Simulation summary

Co<sub>3</sub>NiSi<sub>4</sub> (P2<sub>1</sub>) by r2SCAN meta-GGA -> density of states within about 0.4 eV of the Fermi level 0.351 states/eV per atom
Hf<sub>3</sub>Ge<sub>2</sub> (P4/mbm) by r2SCAN meta-GGA -> density of states within about 0.4 eV of the Fermi level 0.572 states/eV per atom
Co2FeSi (Fm-3m) by GGA-PBE (remark: doubtful) -> density of states within about 0.4 eV of the Fermi level 0.720 states/eV per atom, spin polarisation near the Fermi level -45.10 %
W2Mo2Se3Te5 (Pm), Sb substituting for Te (site 3 of 5), 20% Sb by r²SCAN+D3(BJ) -> density of states within about 0.4 eV of the Fermi level 0.350 states/eV per atom
ScAgSn (P31m) by GGA-PBEsol -> density of states within about 0.4 eV of the Fermi level 0.301 states/eV per atom
MnFeCo3Ni3 (R-3m) by GGA-PBEsol -> density of states within about 0.4 eV of the Fermi level 1.108 states/eV per atom, spin polarisation near the Fermi level -24.72 %, largest spin moment on one atom 2.786 μB
HfMoN<sub>2</sub> (P-6) by rSCAN -> density of states within about 0.4 eV of the Fermi level 0.188 states/eV per atom
ordered Ta<sub>2</sub>Se<sub>0.5</sub>S<sub>0.5</sub> (P4mm), Br<sub>S</sub>, 1 out of 4 by GGA-PBEsol -> density of states within about 0.4 eV of the Fermi level 0.529 states/eV per atom
Pt2NiCu9 (P4/mmm) by DFT-LDA (remark: doubtful) -> density of states within about 0.4 eV of the Fermi level 0.447 states/eV per atom
HfPtSSe3 (P3m1) by DFT-LDA -> density of states within about 0.4 eV of the Fermi level 0.159 states/eV per atom
hcp Y (P63/mmc), neutral H interstitial, 36-atom cell by r2SCAN meta-GGA -> density of states within about 0.4 eV of the Fermi level 1.558 states/eV per atom
1T-PtSe2 (P-3m1), Bi substituting for Se, under +1.6% of biaxial strain in the (0001) plane, 1 in 18 by PBE+D3(BJ) -> density of states within about 0.4 eV of the Fermi level 0.265 states/eV per atom